Calculated properties

transition-state theory on rev-vdW-DF2//r2SCAN+rVV10 (no better than guessing on published processes) predicts that the initial uptake of bis(tert-butylimido)bis(dimethylamido)molybdenum after the inhibitor aniline (100 Pa; a full layer wherever it stays) on bare TiN(100) versus amorphous Al₂O₃ with 7.2 OH per nm² (precursor pressure at the surface 10 Pa) (remark: this method missed its lab check on sticking probabilities; first steps on ideal surfaces, not a film's selectivity; one patch of a glass that a learned potential made; the limits are for a further step that takes 1 s or no time; the slab has a lower form; this approach missed its lab check on selectivity; uptake on TiN(100) may be too low) has a lower limit of log10(uptake rate on TiN(100) / uptake rate on Al₂O₃) at 250 °C of -61.0, a lower limit of log10(uptake rate on TiN(100) / uptake rate on Al₂O₃) at 350 °C of -51.4, an upper limit of lg(R_TiN(100)/R_Al₂O₃) at T = 250 °C of -59.7 and an upper limit of lg(R_TiN(100)/R_Al₂O₃) at T = 350 °C of -50.3.